First-principles data

PbCdSn2Se4 (space group Pmmm) (+1.12% shear strain between [100] and [010]) was studied in LAK, where its strain energy per atom equals 0.205 meV atom⁻¹ and its shear stress equals 0.196 GPa.
Within DFT-PBEsol, In₆P₄SbAs (space group Cm, monoclinic) (+3% equibiaxial strain in (010), other strain components zero) is found to have a strain energy per atom of 20.04 meV atom⁻¹ and a direction-averaged in-plane stress σip (positive for tension) of 3.636 GPa.
Within PET-OMat-S (machine-learned potential), CsKAg₂ZrS₄ (space group P2, monoclinic) (under biaxial strain of +1.2% in the (010) plane) is found to have a strain energy per atom of 1.166 meV atom⁻¹ and a direction-averaged in-plane stress σip (positive for tension) of 0.521 GPa.
YClBr₂ (space group C2/m, monoclinic) (+2.25% equibiaxial strain in (001), other strain components zero) was studied in rVV10, where its strain energy per atom equals 3.653 meV atom⁻¹ and its direction-averaged in-plane stress σip (positive for tension) equals 0.814 GPa.